Simulation summary

According to r2SCAN+rVV10, the etch step *CuCl + *Cl → CuCl2(g) (the Cu is an adatom, and takes Cl from the terrace) on Cu(111) with 1.1 Cl per nm² on its terrace (0.88 nm² cell) (remark: the saddle may be that of another motion) has a Cu-Cl distance at the transition state (a bond that the reaction forms) of 3.32 Å, a Cu-Cl distance at the transition state (a bond that the reaction breaks, shortest of 3) of 2.34 Å, a Cu-Cl distance at the transition state (a bond that the reaction breaks, longest of 3) of 2.44 Å and a lower bound on the transition state's imaginary frequency of 36 cm-1.